Simulation summary

| formula | symmetry | system | method | remark | result |
|---|---|---|---|---|---|
| CH3-precovered (7.1 nm⁻²), Al-terminated Al3Ti(110) with adsorbed Ti(CH3)Cl3 | - | in-plane cell area 1.4 nm² | r2SCAN+rVV10//rev-vdW-DF2 | the same calculation in rev-vdW-DF2 missed its lab check on clean surfaces; an adsorbed state may be short-lived; the layer has a lower arrangement that the search missed; the search may have missed a lower arrangement of the layer; the layer is metastable | adsorption energy (negative if bound) -0.38 eV |
| the aqueous conversion of [Hf(C2O4)2(OH)(H2O)2]⁻ (pentagonal bipyramidal, singlet, ligand bound by 4 carboxyl O) to [Hf(C2O4)2(OH)(H2O)3]⁻ (dodecahedral, singlet, ligand bound by 4 carboxyl O) | - | balanced by liquid water; ligand, in any protonation state: oxalate | PBE0-D3(BJ)/SMD//B3LYP-D4 with no outer waters | not checked against measurements | standard Gibbs energy change at 25 °C 30.7 kJ/mol |
| wurtzite BeO alloyed with Zn at 50% of the cation sites | - | 0 GPa, one Be24Zn24O48 quasirandom supercell, lowest of the unconstrained ferroelectric switching paths found, 48 formula units | DFT (LDA) | not checked against measurements | switching barrier 59.0 meV per formula unit |
| uncoated wurtzite-phase ZnO (10-10) | - | ordered monolayer of the carboxylic acid C13H10O2 (R-COOH → RCOO* + H*, R = biphenyl-4-yl, H* on a surface anion) | r2SCAN+rVV10 on rev-vdW-DF2 geometries | not checked against measurements; a small difference, which magnifies errors | reaction energy per added molecule (on going from 2.39 to 2.98 per nm², negative if favourable) -3.5 eV; reaction energy per added molecule (on going from 2.98 to 3.98 per nm², negative if favourable) -2.2 eV |
| amorphous mixed oxide of indium, gallium and zinc in the atomic proportions 1:3:2 | - | Zn atom (bonded to 4 O at 1.86 to 2.08 Å), defect-free, melt-quenched sample 6 | LAK on r2SCAN geometries | such values missed their lab check; a learned potential made the glass | quadrupole coupling C_Q of ⁶⁷Zn -22.4 MHz |
| amorphous In-Ga-Zn oxide (In:Ga:Zn = 10:1:1) | - | O atom (neighbours Zn at 2.06 Å (which has 5 O), In at 2.10 Å (5 O), In at 2.17 Å (6 O), In at 2.19 Å (6 O)), defect-free, quenched sample 5, 1 eV broadening, energy scale calibrated to ZnO's measured peak | r2SCAN with a full core hole | such values missed their lab check; a learned potential made the glass | onset of the O K-edge absorption (where the cross-section reaches 0.25 Mb) 531.67 eV; centroid of the O K-edge absorption (over 528 to 548 eV) 538.52 eV; peak energy of the O K-edge absorption (1st of 3 peaks) 533.7 eV; peak energy of the O K-edge absorption (2nd of 3 peaks) 538.2 eV; peak energy of the O K-edge absorption (3rd of 3 peaks) 541.5 eV |
| S_O near the a-HfO2/monolayer MoS2 interface | - | 0.9 Å into the amorphous HfO2 from interface 2, at a site bonded to 3 Hf, Fermi level at the VBM of monolayer MoS2, against orthorhombic S8 and O2 molecules | HISS | one site in one model; includes a wider rearrangement of the stack; not converged with the cell's size; not checked against measurements | formation energy (charge +4) -2.36 eV; formation energy (charge +3) -0.81 eV |
| β-Si3N4 | P6_3/m, #176 | vacancy–hydrogen defect pair (V_Si–H_i), N↑ − N↓ equivalent to 1 μB at q = 0 and 0 μB at q = -1 | HSE06 + one-dimensional multiphonon theory | from an extrapolated curve; near or past the s-wave limit, so it only shows fast capture; such values missed their lab check badly, and real capture can be far faster | direct multiphonon capture cross-section at 300 K (hole capture at charge -1) 2.6e-13 cm²; direct multiphonon capture cross-section at 150 K (hole capture at charge -1) 5.1e-13 cm²; direct multiphonon capture cross-section at 450 K (hole capture at charge -1) 1.8e-13 cm²; direct multiphonon capture coefficient at 300 K (hole capture at charge -1) 3e-06 cm³/s; activation energy of the capture cross-section near 300 K (hole capture at charge -1) -0.02 eV |
| polar orthorhombic Hf0.5Zr0.5O2 (space group 29) with cation-site Mg at 6.25% and compensating O vacancies on 3.12% of the O sublattice | - | (111) epitaxial film, 0% biaxial strain, alloy modeled by one Hf15Zr15Mg2O62 SQS, polarization reversal of 32 formula units along the lowest path found without constraints | DFT-PBEsol | not checked against measurements | switching barrier 24.3 meV per formula unit |
| Cl-covered Ge(110) | - | reaction BH3(g) + Cl* → BH2* + HCl(g) (exchange with a surface group; the two bonds swap partners) at a surface Ge atom, 1.36 nm² cell | ωB97M-V//r2SCAN+rVV10 | not checked against measurements; includes the strain of a crowded layer | adsorption energy before reaction (negative if bound) -0.19 eV; reaction energy (from the separated reactants to the separated products) -0.03 eV |
| surface reaction CH3N(C)CH(O)CHN(C)CH3_ads → CH3N(C)CHCHO_ads + CH3NC_ads over Co(0001) | - | - | harmonic transition-state theory on optB88-vdW//rev-vdW-DF2 | the same calculation in rev-vdW-DF2 missed its lab check on barriers | log10 of the forward rate constant in s⁻¹ (200 °C) 11.1; log10 of the forward rate constant in s⁻¹ (300 °C) 11.7; log10 of the forward rate constant in s⁻¹ (400 °C) 12.2; log10 of the backward rate constant in s⁻¹ (300 °C, per site at unit coverages) 4.4 |
| Al(CH3CH(CH2)CH3)Cl* decomposition to Al(CH3CH(CH2)CH3)* + Cl* on the aluminum-terminated (100) surface of NiAl | - | - | harmonic transition-state theory on rev-vdW-DF2 | this method missed its lab check on barriers | log10 of the forward rate constant in s⁻¹ (200 °C) 11.5; log10 of the forward rate constant in s⁻¹ (300 °C) 11.7; log10 of the forward rate constant in s⁻¹ (400 °C) 11.9; log10 of the backward rate constant in s⁻¹ (300 °C, per site at unit coverages) 7.1 |